Simulation summary

| formula | system | theory | remark | total electron-impact ionization cross section at 70 eV [Å²] | total electron-impact ionization cross section at 100 eV [Å²] | total electron-impact ionization cross section at 200 eV [Å²] | total electron-impact ionization cross section at 500 eV [Å²] | total electron-impact ionization cross section at 1000 eV [Å²] |
|---|---|---|---|---|---|---|---|---|
| gaseous InMe2(dmae) | name: (2-dimethylaminoethoxo)dimethylindium | binary-encounter-Bethe (BEB) theory on G0W0 levels//ωB97X-D3(BJ) | not checked against measurements | 26.8 | 26.3 | 21.3 | 12.7 | 7.77 |